We ran r²SCAN+rVV10 on rescaled r²SCAN geometries on the bound C–vacancy pair, with the vacancy on the Si site, in RhSi (space group Pnma) (remark: not checked against measurements) and found that its log₁₀ cv for 50% C trapping at 100 °C (cv in vacancies per host atom) is -31.3, its log₁₀ cv for 50% C trapping at 400 °C (cv in vacancies per host atom) is -17.6 and its log₁₀ cv for 50% C trapping at 800 °C (cv in vacancies per host atom) is -11.3.